Mn at the coincidence boundary between Mo (110) and TiN (001), most stable site, one solute atom per 0.84 nm², matched at 12:10 surface cells, rotated by 26.2°, TiN strained by -1.9% and -4.1% | r2SCAN (remark: an idealized interface, with no sites tried inside the TiN) | shortest Mn-N distance from the solute 2.06 Å | shortest Mn-Mo distance from the solute 2.64 Å | shortest Mn-Ti distance from the solute 2.77 Å | Bader charge of the Mn solute 0.24 e | Hirshfeld magnetic moment of the Mn solute 3.39 μB | Voronoi volume of the Mn solute 16.7 Å³